Simulation summary

We ran r²SCAN+rVV10 on Ge-doped wurtzite GaN with Ge on 6.25% of cation sites and charge-compensating vacancies on 2.08% of cation sites (zero stress, one Ga₄₄Ge₃N₄₈ special quasirandom structure (SQS), single-domain) (remark: this method missed its lab check) and found that its d33 is 2.8 pm/V, its d31 is -1.4 pm/V, its d15 is -3.3 pm/V and its d33,f piezo coefficient of a clamped thin film (c-axis direction) is 2.09 pm/V.